- α-quartz SiO2(0001) with 9.7 geminal silanols per nm², after adding 5.6 HF per nm², one impact of a neutral 25 eV Ar atom, incident along the normal, aimed at a point 0.1 Å from the highest Si atom, on a line that passes 0.63 Å from O 3.1 Å above the top and 0.63 Å from H 2.6 Å above the top, slab at 0 K: r²SCAN+rVV10 on r²SCAN geometries (remark: not checked against measurements; a longer run might end differently; one trajectory, not a mean) lasting energy change (of the relaxed slab and whatever left it, at rest, over the untouched slab and the free projectile) 2.40 eV
- Si(100)-(2×1), with one H on each dimer atom, after adding 2.5 HCl per nm², one impact of a neutral 25 eV Ar atom, 0 K slab, normal-incidence trajectory whose line lies 0.89 Å from H 0.8 Å under the top and 0.40 Å from Si 2.1 Å under the top: PBEsol on r²SCAN geometries (remark: not checked against measurements; a longer run might end differently; one trajectory, not a mean) lasting energy change (of the relaxed slab and whatever left it, at rest, over the untouched slab and the free projectile) 2.76 eV
- β-Si3N4(0001) carrying 6.0 NH2 and 6.0 NH per nm² and 5.3 nm⁻² of added HCl, one impact of a neutral 25 eV Ar atom, incident along the normal, on a line that passes 1.56 Å from Cl 2.5 Å above the top and 0.60 Å from H 0.7 Å above the top, slab at 0 K: r2SCAN (remark: not checked against measurements; a longer run might end differently; one trajectory, not a mean) lasting energy change (of the relaxed slab and whatever left it, at rest, over the untouched slab and the free projectile) 0.43 eV
- HfO2(-111) (monoclinic, fluorinated, 18.3 F/nm²), one impact of a neutral 25 eV F atom, normal incidence, aim point 0.1 Å from the highest-lying Hf, line–atom distances 0.54 Å (F, 1.8 Å above top) and 0.10 Å (Hf, at top), 0 K slab: RPBE on r²SCAN geometries (remark: not checked against measurements; one trajectory, not a mean) lasting energy change (of the relaxed slab holding the F and whatever left it, at rest, over the untouched slab and the free projectile) 1.56 eV